CoCrO(PO4) in Pnma was studied in r²SCAN+U, where its density ρ equals 4.30 g cm⁻³ and its formation energy with respect to competing phases equals 7 meV/atom.

Within DD-r²SCANH, ScB2CO6 in P1 is found to have an energy by which the lowest direct gap exceeds the band gap with the DD-r2SCANH functional of 0.03 eV.

Within r2SCAN, Lu2AgKSe4 in Imma is found to have an average volume per atom of 25.4 Å³/atom.

Within r2SCAN, Yb2AsI in P6_3/mmc is found to have a rigidity modulus of 25.9 GPa and an E-modulus of 63 GPa.

Within HSE06, Ni4Mg3O8 in R-3m is found to have an Eg^HSE06 of 2.54 eV.

Within r2SCAN, ZnNi2Co2 in I4/mmm is found to have a net magnetization of 0.00 μB/atom.

MoKO3 in Pm-3m (compare: mixture) was studied in PBEsol, where its volume V from the PBE functional revised for solids (PBEsol) equals 11.91 Å³/atom, its PBEsol formation enthalpy ΔHf at 0 K equals -2.134 eV per atom and its largest magnetic moment on any atom in GGA-PBEsol equals 0.00 μ_B.

Within r2SCAN, YCuAsP in P4/nmm is found to have a density ρ of 6.04 g cm⁻³, a cohesion energy of 4.56 eV per atom and a density of states at the Fermi level of 0.177 per eV per atom.

Within r2SCAN, TaHgS3 in Cmcm is found to have an average volume per atom of 20.5 Å³/atom.

Within r²SCAN+U, GaCuTl2F6 in I4/mmm (spin-unpolarized) is found to have a density ρ of 7.18 g cm⁻³.

Within r2SCAN, MnTcAs in Ama2 is found to have a largest local moment of 3.86 μ_B, a saturation magnetization of 1.01 T, an abs((N_↑ − N_↓)/(N_↑ + N_↓)) at EF of 70 % and a min(E_non-FM) − EFM of 26.5 meV per magnetic atom.

VMnO3 in P1 was studied in r2SCAN, where its average volume per atom equals 10.1 Å³/atom.

Within r2SCAN, BiAgSr2 in Fm-3m is found to have an average volume per atom of 32.4 Å³/atom.

Within r2SCAN, BaSr2RuO6 in P21 is found to have a density ρ of 5.61 g cm⁻³, a formation energy with respect to competing phases of 20 meV/atom and a cohesion energy of 5.23 eV per atom.

Within r2SCAN, Pb3K in Pm-3m is found to have a net magnetization of 0.00 μB/atom.

C2N2SBr2 in P2_1/m was studied in r2SCAN, where its net magnetization equals 0.00 μB/atom.